Crystal & System & Theory & Remark & Result \\
\hline
one bismuth atom adsorbed on the bare (001) face of β-phase Mo2N & - & transition-state theory on RPBE with rev-vdW-DF2's prefactor & the same calculation in r2SCAN+rVV10 missed its lab check on barriers & rate per path of hopping in the easiest direction (25 °C) 7.5e-12 s⁻¹; rate per path of hopping in the easiest direction (100 °C) 4.1e-07 s⁻¹; rate per path of hopping in the easiest direction (250 °C) 0.10 s⁻¹; rate per path of hopping in the easiest direction (400 °C) 100 s⁻¹ \\
OH-functionalized amorphous InGaZnO4 (6.9 groups/nm²) & reaction O-H* + ZrCl4 → O-ZrCl3* + HCl (first ligand exchange), A_cell = 1.16 nm² & transition-state theory on HSE06-D3(BJ)//r²SCAN+rVV10 & r2SCAN+rVV10 missed its lab check on barriers; a higher saddle may lie on the way; one patch of a glass that a learned potential made; other bonds change too; the products lie above the transition state & log10 of the rate constant of crossing the barrier in s⁻¹ (from the adsorbed state, 100 °C) -4.3; log10 of the rate constant of crossing the barrier in s⁻¹ (from the adsorbed state, 200 °C) -0.6; log10 of the rate constant of crossing the barrier in s⁻¹ (from the adsorbed state, 300 °C) 1.8; log10 of the rate constant of crossing the barrier in s⁻¹ (from the adsorbed state, 400 °C) 3.5 \\
the reaction Ru(Me-amd)2(CO)2* → Ru(Me-amd)(CO)2* + Me-amd* on Ru(10-15) precovered with 23.6 B per nm² & 1.69 nm² cell, Me-amd: N,N'-dimethylacetamidinate & harmonic transition-state theory on optB88-vdW//rev-vdW-DF2 & the same calculation in rev-vdW-DF2 missed its lab check on clean surfaces' barriers; the search may have missed a lower arrangement of the layer; the barrier may be too low, as DFT didn't follow the whole path & log10 of the forward rate constant in s⁻¹ (200 °C) -1.5; log10 of the forward rate constant in s⁻¹ (300 °C) 1.0; log10 of the forward rate constant in s⁻¹ (400 °C) 2.8; log10 of the backward rate constant in s⁻¹ (300 °C, per site at unit coverages) -31.7; log10 of the reaction probability per collision from the gas (300 °C) 0.0 \\
gaseous phenol & C atom (bonded to O and 2 C), isolated-molecule calculation & all-electron r²SCAN ΔSCF on r²SCAN+rVV10 geometries & - & core-level C 1s binding-energy shift (relative to C bonded to 4 H in gaseous CH4) 1.19 eV \\
near-interfacial As vacancy in the HfO2/InAs(001) heterostructure (In-terminated substrate) & depth 8.1 Å into InAs from interface 1 (top cation-terminated InAs(001)/HfO2 interface), bonded to 4 In & HSE & one site in one model; one charge is only metastable; includes a wider rearrangement of the stack; not converged with the cell's size; this method missed its lab check & transition level above valence band of InAs (-1/-3) 1.09 eV; transition level below conduction band of InAs (-1/-3) -0.84 eV; transition level above valence band of amorphous HfO2 (-1/-3) 3.65 eV; transition level below conduction band of amorphous HfO2 (-1/-3) 1.91 eV; transition level above valence band of InAs (-2/-3) 1.00 eV; transition level below conduction band of InAs (-2/-3) -0.75 eV \\
reaction Ru(acac)3* → Ru(acac)2* + acac* on Al-terminated RuAl(100) precovered with 2.5 CH3 per nm² & 1.61 nm² cell, acac: acetylacetonate & rev-vdW-DF2 & DFT didn't follow the whole path & Ru-O distance in the transition state (breaking bond) 2.06 Å; magnitude of the transition state's imaginary frequency (rigid slab) 37 cm-1; net Bader charge on the adsorbate in the transition state -2.54 e; zero-point correction to the forward barrier -0.01 eV \\
c-boron nitride & C-for-N substitution, spin-polarized, total moment 0 μB at charge state +1 and 1 μB at charge state 0 & HSE & such values missed their lab check & effective phonon energy (charge +1, along the +1/0 configuration coordinate) 75 meV; relaxation energy (charge 0, from the geometry of charge +1) 1.02 eV; Huang Rhys factor (charge 0, from the geometry of charge +1) 9.9; effective phonon energy (charge 0, along the +1/0 configuration coordinate) 97 meV; emission width at 0 K (electron capture at charge +1) 0.77 eV \\
wurtzite GaN with Ca on 25% of the cation sites and Nb on 12.5% of the cation sites & stress-free, one quasi-random Ga30Ca12Nb6N48 cell, uniform polarization reversal through the layered hexagonal structure & r²SCAN & not checked against measurements & switching barrier 225.9 meV per formula unit; energy of the reversed state relative to the start, with the dopants left in place 13.2 meV per formula unit; spontaneous polarization (half the charge switched along c) 116.3 μC/cm² \\